Calculated properties

* H2Se adsorbed on bare Rh(111), coverage 1.01 per nm², intact: rev-vdW-DF2 (remark: at best metastable, as a reacted form is lower in r2SCAN+rVV10) shortest bond from adsorbate Se to surface Rh 2.43 Å
* surface reaction MoI₃_ads → MoI₂_ads + I_ads on single-crystal Mo(111): r²SCAN+rVV10//rev-vdW-DF2 (remark: this method puts whole depositions too far uphill) reaction energy (each species adsorbed separately) 0.00 eV
* gaseous AsCl2, name: arsenic dichloride: ωB97M-V without VV10//ωB97X-D3(BJ) (remark: not checked against measurements) mean static electronic polarizability 8.91 Å³
* Bi at the coincidence interface of Cu(111) with Ta-terminated WC-type TaN(0001), one solute atom per 0.66 nm², matched at 4:3 surface cells, rotated by 30°, TaN strained by -0.6% and -0.6%: r2SCAN (remark: not checked against measurements; an idealized interface, with no sites tried inside the TaN) segregation energy from a substitutional site in bulk Cu (negative if bound) (most stable site) -0.12 eV
* NaCl-type YSb: RPBE + Boltzmann transport with electron-phonon scattering (remark: the same calculation in r2SCAN missed its lab check; without dispersion, so weakly bound layers or chains may lie too far apart) phonon-limited resistivity at 295 K 23.8 μΩ cm, electron mean free path at 295 K, as ρλ over the phonon-limited resistivity 26.6 nm
* SiMe3(NMe2) adsorbed on bare GaN(10-10), coverage 1.01 per nm², reacted: split into SiC4H12N (on Ga and N) and CH3 (on Ga), 1 Si-C bond opened: r²SCAN+rVV10 (remark: not checked against measurements; other products may be lower) reactive adsorption energy from the gas (negative if exothermic) -3.62 eV
* a free-standing (110) film of 6 cation layers cut from tetragonal (P42/nmc) ZrO2, indexed on a 3.6 × 3.6 × 5.2 Å cell, with 1 × (3 O replaced by 2 N) on each face per 26 Å² cell: r²SCAN on r²SCAN+rVV10 geometries (remark: not checked against measurements; it may have no barrier to the lower form; only metastable) surface energy (mean of both faces, relative to the crystal and free NH3 and H2O at 0 K) 4.98 J/m2, energy relative to the bulk monoclinic (P21/c) phase and free NH3 and H2O at 0 K 1450.4 meV per cation, energy change from the bare film (per 3 O replaced by 2 N, taking up NH3 and giving off H2O, negative if favorable) 5.129 eV, magnitude of the difference between its faces' vacuum levels 1.73 eV
* calcium- and titanium-codoped wurtzite AlN, with 16.7% and 16.7% of cation sites occupied, respectively, (0001) film, +1% biaxial strain, one Al₃₂Ca₈Ti₈N₄₈ SQS: PBEsol (remark: not checked against measurements) lattice constant a 3.287 Å, lattice constant c 5.037 Å
* outward transport of nitrogen atoms at the TaSi₂ (101̄2) facet terminated by silicon, nitrogen at 1.0 atoms per nm², moving from its lowest energy minimum at depths of 2.15 to 4.3 Å to its lowest at depths up to 2.15 Å: rev-vdW-DF2 (remark: not checked against measurements; rough, as the saddle is mainly a motion of other atoms; the saddle leads to a state with a displaced host atom) zero-point correction to the barrier -0.03 eV, rate prefactor (300 °C) 7.8e+12 s⁻¹
* baddeleyite-type HfO₂, Coᵢ, charge 0, spin 1/2, about C1 symmetry, nucleus: Hf with 7 O at 2.06 to 2.28 Å and 1 Co at 2.71 Å, 2.71 Å from the atom with the most spin: HSE06 (remark: hardly checked against measurements for such a metal; the orbital term is left out, and may be large; the isotropic part lacks core polarization) isotropic ¹⁷⁷Hf hyperfine coupling a -5.00 MHz, axial ¹⁷⁷Hf hyperfine coupling b (A∥ = a + 2b) -4.45 MHz
* reactant adduct of the vapor-phase abstraction step MoF₆ + H → MoF₅ + HF, spin multiplicity 2: PW6B95-D3(BJ)//ωB97X-D3(BJ) (remark: not checked against measurements) enthalpy at 298 K relative to the separated reactants 0.6 kJ/mol
* gaseous pyridine: r²SCAN-D4//ωB97X-D3(BJ) (remark: this method's mean absolute error is over its lab check's limit) vertical ionization energy 9.34 eV
* gas-phase dissociative electron attachment e⁻ + BMe2(iPr) → BMe(iPr) + CH3⁻: r²SCAN-D4//ωB97X-D3(BJ) (remark: not checked against measurements) thermochemical threshold energy at 0 K 4.20 eV
* amorphous In-Ga-Zn oxide (In:Ga:Zn = 2:1:1), O atom (bonded to 2 In and 1 Ga; 3.04 Å from the defect) at an O vacancy (charge 0; the missing O was bonded to 3 In and 1 Zn; nearest metals Zn at 1.7 Å, In at 1.8 Å, In at 2.2 Å, In at 2.6 Å and Zn at 3.5 Å): HSE06 on r²SCAN geometries (remark: such values missed their lab check; a learned potential made the glass) quadrupole coupling C_Q of ¹⁷O 4.76 MHz
* Mo_Nb point defect in R3c LiNbO₃, located at the 180° domain wall with wall plane (112̄0), Y wall, defect charge +1, fractional position (0, 0, 0) in the non-polar parent's rhombohedral cell, areal density one defect per 82 Å²: PBEsol on r²SCAN+rVV10 geometries (remark: not checked against measurements; uncorrected for its images' field, which can attract the wall) barrier for the wall to step through the defect (easier direction) 0.209 eV, barrier for the wall to step through the defect (harder direction) 0.210 eV, highest overall climb for the wall to pass the defect (easier direction) 0.230 eV, highest overall climb for the wall to pass the defect (harder direction) 0.231 eV
* two-atom system of uncharged Rb and Rh in free space, lowest of the calculated electronic states: scalar-relativistic r²SCAN highest occupied orbital energy (0.3 Å apart) -1.34 eV, highest occupied orbital energy (0.35 Å apart) -2.31 eV, highest occupied orbital energy (0.4 Å apart) -1.25 eV, highest occupied orbital energy (0.45 Å apart) -2.84 eV, highest occupied orbital energy (0.5 Å apart) -3.13 eV, highest occupied orbital energy (0.6 Å apart) -3.26 eV